Simulation summary

## vitreous Zn$_2$SiO$_4$, reaction Si-O + CH3OH → Si-OCH3 + H-O of one molecule with one Si-O bond, for a representative 1.62 Å bond between the Si under attack (bound to 4 O) and the leaving-group O (bound to 1 Si and 2 Zn, at 120° and 141° to the bond)
PBE0-D3(BJ) on r2SCAN+rVV10 geometries results
remark: a learned potential made the glass
theoretical E$_g$ (Γ point, unreacted cell without the molecule): 4.85 eV
theoretical Γ–Γ gap of the periodic cell at the reactant-complex geometry: 4.79 eV
theoretical Γ-point band gap of the product supercell: 5.04 eV